Simulation summary

| Crystal | System | Method | Remark | Vibrational frequency ν_min of He (lowest of 3 modes, fixed host) [cm^-1] | Second-highest of the three vibrational frequencies of He in the frozen host [cm^-1] | He vib. freq. (highest of 3, fixed host) [cm^-1] |
|---|---|---|---|---|---|---|
| added helium atom in amorphous MoN | in one cell, at the most stable site, with nearby atoms N 2.21, N 2.28, N 2.30, N 2.36, N 2.41, N 2.46, Mo 2.60, Mo 2.65, Mo 2.74, Mo 2.79, Mo 2.82, Mo 2.85, Mo 3.04 Å away | r2SCAN meta-GGA | a learned potential made the glass | 388 | 497 | 581 |